Simulation summary

## monoclinic Sr$_3$Ag$_2$Al$_4$ in C2/m, no. 12
DFT-r2SCAN results
reflectivity (450 nm): 52 %
reflectivity (550 nm): 51 %
reflectivity (633 nm): 57 %
reflectivity (650 nm): 58 %

## tetragonal Y$_2$IrCu$_3$Ge$_4$ in P$\bar{4}$m2, no. 115
DFT-r2SCAN results
ε$_1$ at 633 nm: -3.8
imaginary part of the relative permittivity at 633 nm: 16